When the reaction C3H4F3S* + H* → CF3C2H4SH at a full inhibitor layer of CF3C2H4SH (bound by CF3C2H4SH + OH* → C3H4SF3* + H2O; 3.3 per nm²) on amorphous HfO2 with 6.7 OH per nm² (1.19 nm² cell) is calculated with transition-state theory on r2SCAN+rVV10 (remark: this method missed its lab check on layers' densities and losses; one patch of a glass that a learned potential made), the Ea,des of the gaseous product at 250 °C (Arrhenius) is 1.30 eV, the log10(A_des / s⁻¹) for the gaseous product at 250 °C is 18.4 and the log10 of the first-order rate constant for desorption of the gaseous product in s⁻¹ at 250 °C is 5.9.
We ran rev-vdW-DF2//r2SCAN+rVV10 on WOCl4 adsorbed on a full inhibitor layer of aniline (bound by aniline → C6H6N* + ½ H2; 4.5 per nm²), less one molecule per cell, on TiN(100) (clean surface) (simulation cell cross-section 1.78 nm²) (remark: not checked against measurements) and found that its ΔE_ads for the molecularly adsorbed state (negative = stable) is -3.03 eV.
We ran transition-state theory on optB88-vdW//r2SCAN+rVV10 on bis(ethylcyclopentadienyl)ruthenium adsorbed on a full inhibitor layer of (3-aminopropyl)triethoxysilane (bound by APTES → SiC9H22NO3* + ½ H2; 1.3 per nm²) on Ru(0001) (clean surface) (simulation cell cross-section 1.57 nm²) (remark: not checked against measurements; with estimated vibrations) and found that its activation energy for molecular desorption from the Arrhenius equation at 250 °C is 1.06 eV, its base-10 logarithm of the rate constant for desorption of the intact molecule in s⁻¹ at 150 °C is 5.6, its base-10 logarithm of the rate constant for desorption of the intact molecule in s⁻¹ at 250 °C is 8.1 and its base-10 logarithm of the rate constant for desorption of the intact molecule in s⁻¹ at 350 °C is 9.7.
When the reaction [C8H18O3P]* + Mo(CO)6 → [C8H18O3P]Mo(CO)5* + CO at a full inhibitor layer of octylphosphonic acid (bound by OctPO3H2 + OH* → PC8H18O3* + H2O; 4.1 per nm²) on a-SiO2 (4.1 OH/nm²) (simulation cell cross-section 1.45 nm²) is calculated with r2SCAN+rVV10 (remark: not checked against measurements; a higher saddle may lie on the way; one patch of a glass that a learned potential made; the slab has a lower form), the transition-state energy relative to the separated reactants is 2.70 eV and the reaction barrier from the adsorbed state is 3.21 eV.
When the reaction Hf(OiPr)4 → HfC12H28O4(H)* (in which the surface's Si-H bond parts, with what it took from the surface in brackets; Hf(OiPr)4 = tetraisopropoxohafnium) on H-passivated Si(100)-2×1 with each dimer atom bonded to one H (simulation cell cross-section 2.36 nm²) is calculated with HSE06-D3(BJ)//r2SCAN+rVV10 (remark: r2SCAN+rVV10 missed its lab check on barriers), the reaction barrier from the adsorbed state is 0.98 eV and the transition-state energy relative to the separated reactants is 0.04 eV.
When the reaction Ru(tmm)(CO)3 → Ru(tmm)(CO)2* + CO (Ru(tmm)(CO)3 = tricarbonyl(trimethylenemethane)ruthenium) at a full inhibitor layer of butanethiol (bound by BuSH + OH* → C4H9S* + H2O; 4.1 per nm²) on amorphous MoO3 with an OH density of 4.1 nm⁻², as a model of native Mo oxide (1.46 nm² slab cell, gas phase at 10 Pa) is calculated with transition-state theory on rev-vdW-DF2//r2SCAN+rVV10 (remark: not checked against measurements; an unconfirmed saddle; one patch of a glass that a learned potential made; the separated products may be too high; with estimated vibrations), the log10 of net reaction events per site per second at 150 °C, disregarding competing reactions is -26.0, the log10 of net reaction events per site per second at 250 °C, disregarding competing reactions is -21.0 and the log10 of net reaction events per site per second at 350 °C, disregarding competing reactions is -17.5.
When the reaction C5H13O2Si* → C3H7* + C2H6O2Si* at a full inhibitor layer of trimethoxy(propyl)silane (bound by Si(nPr)(OMe)3 → SiC5H13O2* + CH3O*; 1.3 per nm²) on bare C54-phase TiSi2(001) (simulation cell cross-section 1.57 nm²) is calculated with transition-state theory on rev-vdW-DF2//r2SCAN+rVV10 (remark: r2SCAN+rVV10 missed its lab check on layers' densities and losses; other bonds change too; the products may lie far above their lowest places; the slab has a lower form; with estimated vibrations), the log10 of the backward rate constant (s⁻¹) at 250 °C is 5.4.
We ran transition-state theory on rev-vdW-DF2//r2SCAN+rVV10 on the reaction N-H* + Ru(EtCp)2 → N-Ru(EtCp)* + EtCpH (Ru(EtCp)2 = bis(ethylcyclopentadienyl)ruthenium) on β-Si3N4(0001) functionalized with Si-H (6.0 nm⁻²) and NH (6.0 nm⁻²) (1.50 nm² slab cell, gas phase at 10 Pa) (remark: this method missed its lab check on sticking probabilities; with estimated vibrations) and found that its log k (base 10, k in s⁻¹) for the surface reaction from the adsorbed state at 250 °C is -15.4.
We ran optB88-vdW//r2SCAN+rVV10 on bis(ethylcyclopentadienyl)ruthenium adsorbed on a full inhibitor layer of aniline (bound by aniline → C6H6N* + H*; 2.7 per nm²), less one molecule per cell, on clean NiSi(010) facet (space group No. 62 in the Pnma setting, shortest lattice vector b) (simulation cell cross-section 1.13 nm²) (remark: not checked against measurements; crowded by its periodic images; the slab has a lower form) and found that its ΔE_ads for the molecularly adsorbed state (negative = stable) is -1.49 eV.
When the reaction MoF6 → MoF5* + F* on hydroxylated hexagonal La2O3(0001), with 10.0 OH per nm² (1.20 nm² cell, gas at 10 Pa) is calculated with transition-state theory on HSE06-D3(BJ)//r2SCAN+rVV10 (remark: r2SCAN+rVV10 missed its lab check on sticking probabilities; includes a surface proton's move; other bonds change too; the product can fall back, so it assumes a further step that takes 1 s; the slab has a lower form; the surface has many forms, and lower ones may exist), the log10 of net reaction events per site per second at 150 °C, disregarding competing reactions is 0.9, the log10 of net reaction events per site per second at 250 °C, disregarding competing reactions is 1.4, the log10 of net reaction events per site per second at 350 °C, disregarding competing reactions is 1.7 and the log10 of net reaction events per site per second at 450 °C, disregarding competing reactions is 2.0.
We ran transition-state theory on rev-vdW-DF2//r2SCAN+rVV10 on the reaction C3H4F3S* → C3H4F3* + S* at a full inhibitor layer of CF3C2H4SH (bound by CF3C2H4SH → C3H4SF3* + ½ H2; 6.1 per nm²) on Cu(111) (clean surface) (simulation cell cross-section 1.48 nm²) (remark: r2SCAN+rVV10 missed its lab check on layers' densities and losses; a structure isn't fully relaxed; the products may lie far above their lowest places; with estimated vibrations) and found that its log10 of the backward rate constant (s⁻¹) at 250 °C is 11.2.
We ran transition-state theory on rev-vdW-DF2//r2SCAN+rVV10 on the reaction Ru(acac)2(CO)2 → Ru(acac)(CO)2* + acac* (Ru(acac)2(CO)2 = bis(acetylacetonato)dicarbonylruthenium) on Mo(110) (clean surface) (1.54 nm² slab cell, gas phase at 10 Pa) (remark: this method missed its lab check on sticking probabilities; a higher saddle may lie on the way; a lower path may exist; a structure isn't fully relaxed; an unconfirmed saddle; the adsorbed molecule has a nearly broken bond; the saddle may be that of another motion; with estimated vibrations) and found that its Arrhenius activation energy for reaction from the adsorbed state (250 °C) is 0.08 eV and its log k (base 10, k in s⁻¹) for the surface reaction from the adsorbed state at 250 °C is 11.1.
We ran transition-state theory on ωB97M-V//r2SCAN+rVV10 on tricarbonyl(2,3-dimethylbutadiene)ruthenium adsorbed on a-InGaZnO4 (6.9 OH/nm²) (simulation cell cross-section 1.16 nm²) (remark: not checked against measurements; one patch of a glass that a learned potential made; the slab has a lower form) and found that its activation energy for molecular desorption from the Arrhenius equation at 250 °C is 0.81 eV, its base-10 logarithm of the rate constant for desorption of the intact molecule in s⁻¹ at 150 °C is 8.3, its base-10 logarithm of the rate constant for desorption of the intact molecule in s⁻¹ at 250 °C is 10.2, its base-10 logarithm of the rate constant for desorption of the intact molecule in s⁻¹ at 350 °C is 11.4 and its base-10 logarithm of the rate constant for desorption of the intact molecule in s⁻¹ at 450 °C is 12.3.
We ran transition-state theory on optB88-vdW//r2SCAN+rVV10 on MoCl5 adsorbed on a full inhibitor layer of (dimethylamino)trimethylsilane (bound by SiMe3(NMe2) → SiC5H14N* + H*; 2.7 per nm²) on bare Si-Co-Si-terminated CoSi2(111) surface (1.10 nm² slab cell, gas phase at 10 Pa) (remark: not checked against measurements; the adsorbed precursor is ionized, so this holds only at about one per cell; with estimated vibrations) and found that its lg θeq for molecular adsorption at 400 °C, with no reactions considered is -4.3.
We ran RPBE//r2SCAN+rVV10 on an inhibitor layer of butanethiol (bound by BuSH → C4H9S* + ½ H2) on W(110) + (2×1)-O(3-fold hollow) at θ = 1/2 (simulation cell cross-section 1.70 nm²) (remark: r2SCAN+rVV10 missed its lab check on layers' densities and losses) and found that its θ_sat, until sites run out or further molecules gain over 1.3 eV less than the first is 4.7 molecules per nm².
When the reaction MoOF3* + H2 → MoHF3(OH)* on wurtzite CoO(0001) with 5.7 bridging OH per nm² (a model of cobalt's native oxide), carrying the product of MoOF4 → MoOF3* + F* (simulation cell cross-section 1.40 nm²) is calculated with HSE06-D3(BJ)//r2SCAN+rVV10 (remark: not checked against measurements; its electronic state is in doubt; the precursor's own reaction is doubtful), the reaction barrier from the adsorbed state is 2.12 eV, the transition-state energy relative to the separated reactants is 2.00 eV and the reaction energy before product desorption, relative to the separated reactants is 1.13 eV.
We ran transition-state theory on r2SCAN+rVV10 (no better than guessing on published processes) on the initial uptake of bis(cyclopentadienyl)ruthenium with no inhibitor on bare WC(0001), ending in W versus amorphous SiO2 with 4.1 OH per nm² (partial pressure of the precursor: 10 Pa) (remark: this method missed its lab check on sticking probabilities; first steps on ideal surfaces, not a film's selectivity; one patch of a glass that a learned potential made; the slab has a lower form; this approach missed its lab check on selectivity; uptake on WC(0001) may be too high) and found that its decimal log of the ratio of uptake rates on WC(0001) and on SiO2 at 150 °C is 18.2, its decimal log of the ratio of uptake rates on WC(0001) and on SiO2 at 250 °C is 14.6 and its decimal log of the ratio of uptake rates on WC(0001) and on SiO2 at 350 °C is 12.2.
When the reaction AsH3 → AsH2* + H* on H-passivated Ge(100)-2×1 with each dimer atom bonded to one H (1.28 nm² slab cell, gas phase at 10 Pa) is calculated with transition-state theory on optB88-vdW//r2SCAN+rVV10 (remark: r2SCAN+rVV10 missed its lab check on sticking probabilities; with estimated vibrations), the log k (base 10, k in s⁻¹) for the surface reaction from the adsorbed state at 250 °C is -5.5.
We ran transition-state theory on r2SCAN+rVV10 on the reaction O-[C3H9Si]* + Ru(EtCp)2 → O-Ru(EtCp)* + [C3H9Si]EtCp (Ru(EtCp)2 = bis(ethylcyclopentadienyl)ruthenium) at a full inhibitor layer of (dimethylamino)trimethylsilane (bound by SiMe3(NMe2) + H* → SiC3H9* + C2H7N; 2.3 per nm²) on hydroxylated rutile SnO2(110) carrying 4.7 terminal OH per nm² and 4.7 bridging OH per nm² (1.29 nm² slab cell, gas phase at 10 Pa) (remark: not checked against measurements; from a constrained structure, not a true saddle; sensitive to the slab's thickness; the final products' energy is unknown; with estimated vibrations) and found that its log10 of net reaction events per site per second at 150 °C, disregarding competing reactions is -64.6, its log10 of net reaction events per site per second at 250 °C, disregarding competing reactions is -52.3 and its log10 of net reaction events per site per second at 350 °C, disregarding competing reactions is -43.9.
When the reaction Ru(chd)(C6H5)* + H2 → Ru(C6H5)(H2)* + chd (with the co-reactant's H-H bond parted) on Cu2O(100) with 5.6 bridging OH per nm² (a model of copper's native oxide), carrying the product of Ru(C6H6)(chd) → C12H13Ru* + H* (by C-H scission, and then H2O leaves to the gas, taking the surface's OH with it) (simulation cell cross-section 1.43 nm²) is calculated with optB88-vdW//r2SCAN+rVV10 (remark: not checked against measurements; a higher saddle may lie on the way; a lower path may exist; an unconfirmed saddle; the precursor's own reaction is doubtful; the saddle may be that of another motion), the reaction barrier from the adsorbed state is 1.18 eV and the transition-state energy relative to the separated reactants is 1.06 eV.